| Compound | Space group | Theory | Lead of the lowest order, collinear or not, over parallel spins [meV per magnetic atom] |
|---|---|---|---|
| MnSnGeO₆ | P312 | r²SCAN+U | 3 |